* monoclinic HfO2 in P21/c, Si on Hf's site next to Sn on Hf's site, in its lowest form at each charge: DD-r2SCAN (remark: not checked against measurements) lowest principal value of the defect elastic dipole, q = -2, Fermi energy at the valence-band maximum (expansion positive) 0.3 eV, intermediate principal double-force moment of the defect (elastic dipole, positive = expansive), charge -2, Fermi level at the top of the valence band 19.6 eV, maximum principal elastic dipole, charge -2, E<sub>F</sub> − E<sub>VBM</sub> = 0 (positive for expansion) 27.9 eV
* 4H-SiC in P63mc, Be on Si's site next to Sc on Si's site, in its lowest form at each charge: HSE06 (remark: not checked against measurements) lowest principal elastic dipole moment at charge 0 (positive sign: defect expands the lattice) -2.8 eV, second-largest principal component of the elastic dipole tensor for charge state 0 (positive if the defect expands the lattice) 11.4 eV, P<sub>1</sub> in the 0 charge state (elastic dipole principal values ordered P<sub>1</sub> ≥ P<sub>2</sub> ≥ P<sub>3</sub>, positive for dilatation of the crystal) 20.7 eV
* theta-alumina, Zr in an interstitial position, at the global minimum of its migration energy profile: HSE06 (remark: a rival form or path lies close; not checked against measurements) lowest principal value of the defect elastic dipole, q = +2, Fermi energy at the valence-band maximum (expansion positive) 25.3 eV, intermediate principal double-force moment of the defect (elastic dipole, positive = expansive), charge +2, Fermi level at the top of the valence band 31.9 eV, maximum principal elastic dipole, charge +2, E<sub>F</sub> − E<sub>VBM</sub> = 0 (positive for expansion) 37.0 eV